Ca5Au2 in C2/c, (11-1) surface | r2SCAN meta-GGA | E_vac − EF 2.83 eV
NaSc₃Se₄ in R3̄m, #166, (011̄8) face | r2SCAN meta-GGA | E_vac − EF 3.16 eV
PrZn2P2 in P-3m1, (10-13) surface | r2SCAN meta-GGA | E_vac − EF 3.85 eV
Fe5C2 in C2/c, (30-1) surface | r2SCAN meta-GGA | E_vac − EF 4.27 eV
Ir₂Si₃ in P6₃/mmc, #194, (101̄0) face | r2SCAN meta-GGA | E_vac − EF 4.92 eV
Hf₂CuGe₂ in P4/mbm, #127, (100) face | r2SCAN meta-GGA | E_vac − EF 4.17 eV
Co₄Ru₃ in I4/mmm, #139, (105) face | r2SCAN meta-GGA | E_vac − EF 4.84 eV
MgZr₃N in Pm3̄m, #221, (111) face | r2SCAN meta-GGA | E_vac − EF 4.23 eV